Calculated properties

PET-OMAD-S (machine-learned potential) gives rhombohedral ScNbCS (No. 160) a ΔHf of -1.17 eV per atom.
PBEsol predicts that FeCoNi (I4mm) has a ΔHf of 0.01 eV per atom.
PBE predicts that monoclinic niobium titanium selenide (Nb₃TiSe₈) (No. 12) has a ΔHf of -0.74 eV per atom.
LDA gives PbCaHf2O6 (P4/mmm) a ΔHf of -3.15 eV per atom.
PBE predicts that LaYAl2O6 (P4/mmm) has a ΔHf of -3.25 eV per atom.
PBEsol predicts that Ag6AlSb (Pmm2) has a ΔHf of -0.03 eV per atom.
r2SCAN+D3(BJ) gives tetragonal lithium silver indium telluride (LiAgIn₂Te₄) (No. 82) a ΔHf of -0.55 eV per atom.
PBE+D3(BJ) gives monoclinic ScSb₃Se₃Te₃ (No. 8) a ΔHf of -0.49 eV per atom.
PET-MAD-S 1.6 (machine-learned potential) predicts that monoclinic ordered Sn₀.₅Si₁.₅GeC (No. 8) (remark: doubtful: it relaxed to a cell whose proportions differ from the given one's by over 8%) has a ΔHf of 0.34 eV per atom.
SevenNet-0 (machine-learned potential) predicts that cubic Ta-Al compound TaAl₁₂ (No. 204) has a ΔHf of -0.11 eV per atom.
LDA gives monoclinic ordered CdSe₀.₃₇₅Te₀.₆₂₅ (No. 6) (ordered Pm structure with 46% unlike-atom pairs) a ΔHf of -0.41 eV per atom.
r2SCAN+D3(BJ) predicts that orthorhombic Ga₃N₂P (No. 38) has a ΔHf of -0.02 eV per atom.
PBE predicts that rhombohedral ordered NaCl₀.₅I₀.₅ (No. 166) has a ΔHf of -1.57 eV per atom.
PBE+U gives orthorhombic Pb₂Mn₂Si₂O₉ (No. 20) a ΔHf of -2.30 eV per atom.
PBEsol predicts that a 2D sheet of lead tantalum vanadium sulfide (PbTaVS₆) (remark: doubtful: it includes the strain energy of another functional's geometry) has a ΔHf of -0.65 eV per atom.
PBE gives tetragonal ordered Hf₀.₅Zr₀.₅SiO₄ (No. 119) a ΔHf of -3.18 eV per atom.
PBE+U gives rhombohedral cesium silver manganese fluoride (Cs₂AgMn₃F₁₂) (No. 166) a ΔHf of -2.75 eV per atom.
SevenNet-l3i5 (machine-learned potential) gives monoclinic ordered Al₀.₇₅In₀.₂₅N (No. 12) a ΔHf of -0.72 eV per atom.
PBEsol predicts that trigonal strontium indium arsenide (SrInAs) (No. 156) has a ΔHf of -0.70 eV per atom.
SevenNet-0 (machine-learned potential) gives hexagonal Mn-Ni compound MnNi₃ (No. 187) a ΔHf of 0.05 eV per atom.
PBEsol predicts that rhombohedral ordered Cd₀.₇₅Zn₀.₂₅S₀.₇₅Se₀.₂₅ (No. 160) has a ΔHf of -0.64 eV per atom.
r²SCAN gives tetragonal ordered Hf₀.₂₅Zr₀.₅Ti₀.₂₅Se₂ (No. 111) (remark: doubtful: it includes the strain energy of another functional's geometry) a ΔHf of -1.19 eV per atom.
PBE gives tetragonal Zn-Sn compound Zn₅Sn₇ (No. 107) a ΔHf of 0.12 eV per atom.
PBE gives cubic Hf-Ga-Pb compound Hf₆GaPb (No. 200) a ΔHf of -0.08 eV per atom.